{"formula": "Sr2Zr7O16", "sg": "R-3", "case": "at 300 K", "xc": "DFT (r2SCAN)", "phonon thermal conductivity [W/m·K]": 6.0, "κ_lat without phonon-isotope scattering [W/m·K]": 6.1, "phonon thermal conductivity κ_ph in grains of size 100 nm [W/m·K]": 4.1, "lattice heat diffusivity [mm²/s]": 2.4, "constant-volume heat capacity [MJ/(m³ K)]": 2.52, "heat-capacity-weighted anharmonic phonon linewidth as a percentage of frequency": 2.3}